Compound	Symmetry	Case	Theory	Remark	Magnetic moment [μB per atom]	observed
low-temperature 4H-SrMnO₃	-	under biaxial strain of +3% in the (001) plane	DFT (PBEsol)	not the ground state	0.60	-
cubic TlMnF₄	P4̄3m, no. 215	-	PBE+U	-	0.00	-
monoclinic Fe₂CrMoO₈	C2/m, no. 12	-	PBE+U	-	0.67	-
Ba2RuNbO6	P4/mmm	-	DFT (PBEsol)	-	0.11	-
orthorhombic MnFe₂Co₂Ni₇	Amm2, no. 38	under biaxial strain of -2.4% in the (001) plane	DFT (PBEsol)	-	1.28	-
AgFeBO3	P-1	-	DFT (r2SCAN)	-	0.00	-
KCrMnO4	Pnma	-	DFT (r2SCAN)	-	0.86	-
orthorhombic MnCoNi₂	Pmmm, no. 47	-3% axial strain in the [100] direction	DFT (PBEsol)	-	0.00	-
orthorhombic Nd₂Zn₃Tl₃	Pmmm, no. 47	+1.6% biaxial strain parallel to (010), zero out-of-plane strain	DFT (PBE)	-	0.95	-
Ca2Ni2ZnPb6	Cmcm	-	DFT (PBE)	-	0.00	-
cubic FeCo	Pm3̄m, no. 221	with the lattice vectors of FePd	DFT-LDA	-	2.31	unstrained FeCo (phase not stated): saturation moment per atom 2.4 μB (293 K)
tetragonal Sr₂Mn₂O₅	P4/mmm, no. 123	FM ordering	DFT (PBEsol)	-	0.77	-
cubic FePtNi₆	Fm3̄m, no. 225	-	DFT (r2SCAN)	-	0.98	-
rhombohedral Li₈VO₆	R3̄, no. 148	under biaxial strain of +0.75% in the (0001) plane	DFT (PBE)	-	0.07	-
cubic RuRhNiAl	F4̄3m, no. 216	-	WC	-	0.14	-
orthorhombic EuIr₂B₂	Fddd, no. 70	-	PBE+U	-	1.40	-